With PBE+D3(BJ), we obtain for tungsten disulphide (WS2) (space group P63/mmc, no. 194) ((0001) biaxial strain, ε = +1.5%) a static k value of 11.8.